Hf3NiPd3As4 (Pm) | r2SCAN meta-GGA | mean Bader charge (Hf): 1.73 e | mean Bader charge (Ni): -0.17 e | mean Bader charge (Pd): -0.48 e | mean Bader charge (As): -0.89 e
Ca3Ce2PuP6 (C2/m) | r2SCAN shifted to the HSE06 gap | refractive index at long wavelengths: 3.76 | electronic permittivity: 14.1 | refractive index at 589 nm: 3.25 | birefringence at long wavelengths: 0.536 | birefringence at 589 nm: 0.518 | onset of direct absorption at 1 per μm: 1.01 eV
Rh3Pt (C2/m) | r2SCAN meta-GGA | interband ε2 (0.5 eV): 143 | interband ε2 (0.75 eV): 75 | interband ε2 (1 eV): 60 | interband ε2 (1.25 eV): 49 | interband ε2 (1.5 eV): 42 | interband ε2 (2 eV): 27
RbCeTe4 (P4/nbm) | r2SCAN+rVV10 | energy of formation: -1.1 eV/atom
La2RuPdC (P4/mmm) | r2SCAN meta-GGA | nearest neighbours (Ru–C): 1.93 Å | nearest neighbours (La–C): 2.65 Å | nearest neighbours (La–Pd): 3.28 Å
MgMnF5 (P-1) | r2SCAN+U | bulk modulus: 61 GPa
ZrFeZn (Imma) | r2SCAN meta-GGA | interband ε2 (3 eV): 14 | interband ε2 (5 eV): 6.7
CsSrGaS3 (Cmcm) | r2SCAN+rVV10 shifted to the HSE06 gap | onset of direct absorption at 1 per μm: 2.97 eV | theoretical onset above band gap: 0.15 eV | onset of direct absorption at 10 per μm: 4.92 eV | direct absorption at 589 nm: 0.00 per μm | efficiency of an ideal solar cell 0.5 μm thick by direct absorption: 4.5 %
PdC8O2N2H10I2 (P-1) | r2SCAN+rVV10 shifted to the HSE06 gap | refractive index at long wavelengths: 1.87 | electronic permittivity: 3.50 | refractive index at 589 nm: 1.93 | birefringence at long wavelengths: 0.165 | birefringence at 589 nm: 0.224 | Abbe number: 18
PtSi (P4/nmm) | r2SCAN meta-GGA | electrons per atom (filled shells, Pt 5d): 8.9 | band centre from the Fermi level (filled shells, Pt 5d): -5.14 eV | electrons per atom (filled shells, Si 3p): 2.7 | band centre from the Fermi level (filled shells, Si 3p): -5.62 eV
Na2AgSb (Cmcm) | r2SCAN+rVV10 | field gradient Vzz (Na): -0.51 ×10²¹ V/m² | field gradient's asymmetry (Na): 0.81 | quadrupole coupling size (Na): 1.29 MHz | highest NQR line (Na): 0.711 MHz | field gradient Vzz (Ag): -17.4 ×10²¹ V/m² | field gradient's asymmetry (Ag): 0.39
KNaY2F8 (Pmmm) | r2SCAN meta-GGA | quadrupole coupling size (Na): 1.70 MHz | highest NQR line (Na): 0.850 MHz | field gradient Vzz (Y): 2.95 ×10²¹ V/m² | field gradient's asymmetry (Y): 0.09
Ca2Ag3ZnAl4 (P-4m2) | r2SCAN meta-GGA | bulk modulus: 69 GPa
Au2TiAl (P4/mmm) | r2SCAN meta-GGA | permittivity at 633 nm (ε1): 3.5 | permittivity at 633 nm (ε2): 20
EuCuW2O8 (P-1) | r2SCAN+U | energy of formation: -2.3 eV/atom
C4H4AgF4N2NbO (Cmce) | r2SCAN+SOC | valence spin splitting: 0.00 meV | valence spin splitting coefficient α: 0.00 eV Å | conduction spin splitting: 0.00 meV | conduction spin splitting coefficient α: 0.00 eV Å
HfAuIn (F-43m) | r2SCAN meta-GGA | distance to the next valence band: 0.00 eV
TaIrSn (F-43m) | r2SCAN meta-GGA | volume: 20 Å³/atom
Zn2(PO4)F (C2/c) | r2SCAN meta-GGA | electron density of states mass: 0.42 m_e | effective density of conduction states at 300 K: 6.8e+18 per cm³ | distance to the next conduction band: 2.21 eV | hole mass: 2.6 m_e | hole density of states mass: 3.9 m_e | effective density of valence states at 300 K: 1.9e+20 per cm³
Mg3RhPt2 (P4/mmm) | r2SCAN meta-GGA | interband ε2 (3 eV): 8.5 | interband ε2 (5 eV): 4.9
Cs4K2BiAs (P-6m2) | r2SCAN+rVV10 | electrons per atom (filled shells, Bi 6p): 4.7 | band centre from the valence band top (filled shells, Bi 6p): -0.42 eV | electrons per atom (filled shells, As 4s): 1.8 | band centre from the valence band top (filled shells, As 4s): -8.36 eV | electrons per atom (filled shells, As 4p): 4.7 | band centre from the valence band top (filled shells, As 4p): -0.35 eV
TlCoSbCl6 (P312) | r2SCAN+U+rVV10 | sizes of spin moments (with spin-orbit coupling, Co): 2.68 μB | net spin moment (with spin-orbit coupling): 3.00 μB per formula unit
Y3IrGa5 (P-62m) | r2SCAN meta-GGA | reflectance (450 nm): 52 % | reflectance (550 nm): 53 % | reflectance (633 nm): 49 % | reflectance (650 nm): 48 %
LaAg(SeO4)2 (P-3m1) | r2SCAN meta-GGA | energy above hull: 71 meV/atom | cohesive energy: 4.21 eV/atom | density: 4.41 g/cm³
Sc4TiAs5 (I4/m) | r2SCAN meta-GGA | electrons per atom (filled shells, Sc 3d): 1.8 | electrons per atom (filled shells, Ti 3d): 2.8 | band centre from the Fermi level (filled shells, Ti 3d): -2.67 eV | electrons per atom (filled shells, As 4s): 1.6 | band centre from the Fermi level (filled shells, As 4s): -11.19 eV | electrons per atom (filled shells, As 4p): 4.0
Cs3PuO4(OH)2·H2O (P21/c) | r2SCAN meta-GGA | energy above hull: 0.0 meV/atom | cohesive energy: 4.12 eV/atom | density: 5.10 g/cm³ | formation energy with spin-orbit coupling: -1.853 eV/atom
Hf2Mn7 (C2) | r2SCAN meta-GGA | electrons per atom (filled shells, Hf 5d): 3.3 | band centre from the Fermi level (filled shells, Hf 5d): -2.15 eV | electrons per atom (filled shells, Mn 3d): 5.6 | band centre from the Fermi level (filled shells, Mn 3d): -3.08 eV
C5H5NS (P21/c) | r2SCAN+rVV10 | electrons per atom (filled shells, C 2p): 2.7 | band centre from the valence band top (filled shells, C 2p): -5.55 eV | electrons per atom (filled shells, H 1s): 0.6 | band centre from the valence band top (filled shells, H 1s): -6.90 eV | electrons per atom (filled shells, N 2p): 3.2 | band centre from the valence band top (filled shells, N 2p): -6.87 eV
CuCo2F9 (C2) | r2SCAN+U | electrons per atom (filled shells, Cu 3d): 8.6 | band centre from the valence band top (filled shells, Cu 3d): -4.81 eV | electrons per atom (filled shells, Co 3d): 6.6 | band centre from the valence band top (filled shells, Co 3d): -4.34 eV | electrons per atom (filled shells, F 2p): 5.7 | band centre from the valence band top (filled shells, F 2p): -2.11 eV
Cs2GaBr5 (I4mm) | HSE06 hybrid DFT | theoretical least direct gap: 3.50 eV | theoretical band gap with spin-orbit coupling: 3.47 eV
Mg3AgSn2 (P4/mmm) | r2SCAN meta-GGA | absorption of a small sphere in water (400 to 700 nm): 11 μm²/μm³ | absorption of a small sphere in water (700 to 1350 nm): 1.5 μm²/μm³
Zr3SiC2 (P63/mmc) | r2SCAN meta-GGA | interband ε2 (3 eV): 15 | interband ε2 (5 eV): 8.7